Calculated properties

r²SCAN+SOC gives the (001) UMoC2 surface [Pnma] (11.0 Å thick) a density of states within about 0.2 eV of the Fermi level of 1.205 states/eV per atom.